According to GGA-PBE, ordered In0.8Ga0.2As0.4Sb0.6 in R3m, #160 (+2% biaxial strain in the (001) plane) has a calculated Eg of 0.00 eV.

According to HSE06@PBE, an isolated sheet of Bi3 Sb1 Te6 (+2% biaxial strain in its plane) has a calculated Eg of 1.11 eV.

At the HSE06@PBE level, Hf1 O5 W1 in Pmn21, #31 shows a calculated Eg of 2.59 eV.

At the GGA-PBE level, Al1 Cs1 Se1 Te1 in Fmmm, #69 (+1.5% uniaxial strain along [010]) shows a calculated Eg of 2.21 eV.